Simulation summary

* Ca3MgCuSe5 (space group Imm2): GGA-PBEsol (remark: doubtful: the cell and its end members may not have kept one structure) ΔE_mix vs. Immm Mg₄CuSe₅ and Immm Ca₄CuSe₅ 27.04 meV/atom